interstitial O near the interface of Al2O3 on cation-terminated In0.5Ga0.5As(001), 0.7 Å into the In0.5Ga0.5As from interface 2, the lower cation-terminated (001) face of In0.5Ga0.5As against Al2O3, bonded to 1 As + 1 In at charge +2, bonded to 1 Al + 1 Ga + 1 In at charge -2
functional: TASK
remark: one site in one model; one charge is only metastable; includes a wider rearrangement of the stack; the defect moves or rebonds away from this site; not converged with the cell's size; a charge may be bound only by the small cell; its depth differs with its charge; the same calculation in HSE06 missed its lab check
transition level above valence band of In0.5Ga0.5As (-1/-2): -0.09 eV